Computed values

1. I-42d AgAlTe2(101) on I41/amd BaCu2O2(101): r2SCAN+rVV10 work per unit area to separate the interface into two free surfaces 1.03 J m-2, shortest interatomic distance across the interface 1.70 Å, interfacial dipole energy 1.79 eV
2. Zr2Ni(101) (I4/mcm) on top of NiSb(10-10) (P6_3/mmc): r2SCAN+rVV10 work per unit area to separate the interface into two free surfaces 3.07 J m-2, shortest interatomic distance across the interface 2.53 Å, Φ(film) − Φ(substrate) -1.15 eV
3. Al(111) (Fm-3m) on top of Ge2Sb2Te5(0001) (P-3m1): r2SCAN+rVV10 shortest interatomic distance across the interface 2.89 Å, interfacial dipole energy -0.226 eV
4. InGaP2(100) (P-4m2) [zincblende (110)] on top of ZrO2(110) (Fm-3m): r2SCAN+rVV10 work per unit area to separate the interface into two free surfaces 0.915 J m-2, shortest interatomic distance across the interface 1.82 Å, interfacial dipole energy 2.53 eV
5. Fm-3m Al(111) on I-42d AgAlTe2(110): r2SCAN+rVV10 shortest interatomic distance across the interface 2.62 Å, interfacial dipole energy -0.495 eV
6. CdS(10-10) (P6_3mc) contacted by MnSb(10-11) (P6_3/mmc): r2SCAN+rVV10 with HSE06 band edges (remark: this method failed a lab check: a barrier's change between two metals on one substrate) φBn 0.182 eV, φBp 2.01 eV
7. Pmc21 AlGaN2(100) [wurtzite (11-20)] on R-3c Cr2O3(01-12): r2SCAN+rVV10 work per unit area to separate the interface into two free surfaces 3.60 J m-2, shortest interatomic distance across the interface 1.83 Å, interfacial dipole energy 0.0882 eV
8. Sr3Ni on amorphous SiO2: r2SCAN with HSE06 band edges (remark: a learned potential made the glass; doubtful) φBp 6.38 eV